Crystal; Case; Functional; Remark; Zn 1s XPS binding energy shift (initial-state approximation) referenced to the mean of all Zn sites in the defect-free film [eV]; Initial-state Zn 1s core-level binding energy shift relative to the same atom in the defect-free structure [eV]
a-InGaZnO₄ at a low density of 5.53 g/cm³; "Zn atom (bonded to 5 O; 2.32 Å from the defect) at an O vacancy (charge +2; the missing O was bonded to 3 Ga and 1 Zn; nearest metals Ga at 2.1 Å, Zn at 2.3 Å, Ga at 2.4 Å, Ga at 2.4 Å and Ga at 3.1 Å)"; DFT (r2SCAN); "not checked against measurements; a learned potential made the glass; without the cell's charged background, about 0.2 eV higher per unit of positive charge; with the core hole its sign may differ"; 0.30; 0.54